Computed values

Task: estimate the the RPA on a second structure type (on r2SCAN's orbitals) result for half-Heusler PtSbSc (F-43m, No. 216).
Answer: relative energy ΔE of the PbFCl structure type (RPA) 306 meV/atom and absolute energy difference with respect to the PbFCl-type polymorph in the random-phase approximation 306 meV/atom

Task: estimate the the RPA on a second structure type (on r2SCAN's orbitals) result for half-Heusler PdSbSc.
Answer: relative energy ΔE of the PbFCl structure type (RPA) 117 meV/atom and absolute energy difference with respect to the PbFCl-type polymorph in the random-phase approximation 117 meV/atom

Q: What does the RPA on a second structure type (on r2SCAN's orbitals) give for NbRhSn (F-43m, No. 216)?
A: The relative energy ΔE of the PbFCl structure type (RPA) is 193 meV/atom and the absolute energy difference with respect to the PbFCl-type polymorph in the random-phase approximation is 193 meV/atom.

Task: estimate the the RPA on a second structure type (on r2SCAN's orbitals) result for half-Heusler RhScTe.
Answer: relative energy ΔE of the PbFCl structure type (RPA) 193 meV/atom and absolute energy difference with respect to the PbFCl-type polymorph in the random-phase approximation 193 meV/atom